Simulation summary

| Crystal | System | Theory | Remark | d_min(Ti–Si) [Å] | d_max(Ti–Si) [Å] | Ti–F bond length to the adsorbate [Å] |
|---|---|---|---|---|---|---|
| bare C54-TiSi2(001) | surface Ti atom (bonded to 8 Si, and to F of the adsorbate; 0.1 Å above the adsorbate-free surface's top heavy atom; one of 3 alike) beside reacted TaF5 (split into F4Ta (on Si and Ti) and F (on Ti)), coverage 0.64 per nm² | r²SCAN+rVV10 | the thin slab distorts; the surface is metastable, as it has a lower form; other products may be lower | 2.60 | 2.95 | 2.04 |